{"formula": "AuAl", "sg": "Pnma, No. 62", "xc": "G0W0@r²SCAN", "lifetime of electrons at 2 eV by G0W0 [fs]": 14.5, "inelastic mean free path of electrons at 2 eV by G0W0 [nm]": 16.1, "inelastic mean free path of electrons at 5 eV by G0W0 [nm]": 3.3, "lifetime of holes at 2 eV by G0W0 [fs]": 17.2, "inelastic mean free path of holes at 2 eV by G0W0 [nm]": 13.4}
{"formula": "Ti₃SiN", "sg": "Cmcm, No. 63", "case": "start: r²SCAN", "xc": "G0W0@r²SCAN", "lifetime of electrons at 2 eV by G0W0 [fs]": 5.5, "inelastic mean free path of electrons at 2 eV by G0W0 [nm]": 1.2, "lifetime of holes at 2 eV by G0W0 [fs]": 5.5, "inelastic mean free path of holes at 2 eV by G0W0 [nm]": 1.4, "inelastic mean free path of electrons at 5 eV by G0W0 [nm]": 0.3}
{"formula": "spinel CuIr₂S₄", "xc": "G0W0@r²SCAN", "lifetime of electrons at 2 eV by G0W0 [fs]": 9.9, "inelastic mean free path of electrons at 2 eV by G0W0 [nm]": 4.0, "inelastic mean free path of electrons at 5 eV by G0W0 [nm]": 2.57, "lifetime of holes at 2 eV by G0W0 [fs]": 1.8, "inelastic mean free path of holes at 2 eV by G0W0 [nm]": 0.2}
{"formula": "ScPd", "sg": "Pm-3m", "xc": "G0W0@r²SCAN", "lifetime of electrons at 2 eV by G0W0 [fs]": 3.37, "inelastic mean free path of electrons at 2 eV by G0W0 [nm]": 1.2, "inelastic mean free path of electrons at 5 eV by G0W0 [nm]": 0.5, "lifetime of holes at 2 eV by G0W0 [fs]": 4.6, "inelastic mean free path of holes at 2 eV by G0W0 [nm]": 3.3}
{"formula": "palladium ditelluride", "sg": "P3̄m1, No. 164", "xc": "G0W0@r²SCAN", "lifetime of electrons at 2 eV by G0W0 [fs]": 4.0, "inelastic mean free path of electrons at 2 eV by G0W0 [nm]": 2.6, "inelastic mean free path of electrons at 5 eV by G0W0 [nm]": 2.5, "lifetime of holes at 2 eV by G0W0 [fs]": 8.6, "inelastic mean free path of holes at 2 eV by G0W0 [nm]": 6.1}
{"formula": "hR24-WB3", "sg": "R-3m", "xc": "G0W0@r²SCAN", "lifetime of electrons at 2 eV by G0W0 [fs]": 13.7, "inelastic mean free path of electrons at 2 eV by G0W0 [nm]": 5.9, "inelastic mean free path of electrons at 5 eV by G0W0 [nm]": 1.6, "lifetime of holes at 2 eV by G0W0 [fs]": 22.6, "inelastic mean free path of holes at 2 eV by G0W0 [nm]": 8.0}
{"formula": "AuNb2Se6", "sg": "C2/m", "xc": "G0W0@r²SCAN", "lifetime of electrons at 2 eV by G0W0 [fs]": 4.8, "inelastic mean free path of electrons at 2 eV by G0W0 [nm]": 0.9, "inelastic mean free path of electrons at 5 eV by G0W0 [nm]": 0.6, "lifetime of holes at 2 eV by G0W0 [fs]": 7.0, "inelastic mean free path of holes at 2 eV by G0W0 [nm]": 1.7}
{"formula": "Nb12RhSn3", "sg": "Pmmm", "xc": "G0W0@r²SCAN", "lifetime of electrons at 2 eV by G0W0 [fs]": 7.0, "inelastic mean free path of electrons at 2 eV by G0W0 [nm]": 2.9, "inelastic mean free path of electrons at 5 eV by G0W0 [nm]": 0.5, "lifetime of holes at 2 eV by G0W0 [fs]": 4.4, "inelastic mean free path of holes at 2 eV by G0W0 [nm]": 0.8}